cubic GaSb (F-43m, cubic), Ga PKA, 144-atom simulation box at 0 K, individual trajectory at recoil energy 7.57 eV, 4 bonded Sb neighbours, impulse along [0.27 -0.77 1] at 48° to the direction towards one of them, Ga atom 4.2 Å forward along the recoil axis and 1.1 Å off it
functional: r2SCAN
remark: not checked against measurements
highest potential energy of any trajectory frame, referenced to the ideal crystal: 6.58 eV

cubic GaP (F-43m, cubic), P PKA, 144-atom simulation box at 0 K, individual trajectory at recoil energy 14.3 eV, 4 bonded Ga neighbours, impulse along [0.75 0.4 1] at 54° to the direction towards one of them, P atom 3.6 Å forward along the recoil axis and 1.3 Å off it
functional: HSE06 on r2SCAN geometries
remark: not checked against measurements
highest potential energy of any trajectory frame, referenced to the ideal crystal: 12.51 eV

Sb2Te3, Sb PKA, tetradymite, CN = 6 (Te), 140-atom cell, T = 0 K, r2SCAN+rVV10 cell parameters, knock-on direction ≈3° off [10-10] and 42° off the line to a bonded neighbour, straight path missing the Te atom 2.4 Å ahead by 2.1 Å, E_PKA = 9.95 eV, single trajectory
functional: PBEsol on r2SCAN geometries
remark: not checked against measurements
highest potential energy of any trajectory frame, referenced to the ideal crystal: 6.71 eV

InGaAs2, Ga PKA, CuAu-ordered zinc-blende lattice, recoiling atom coordinated by 4 As, 144-atom supercell at 0 K, launched roughly 3° away from [001] (55° from the nearest bonded neighbour), 1.9 Å impact parameter on the As atom 4.6 Å ahead, one trajectory, recoil energy 14.3 eV
functional: PBEsol on r2SCAN geometries
remark: not checked against measurements
highest potential energy of any trajectory frame, referenced to the ideal crystal: 9.70 eV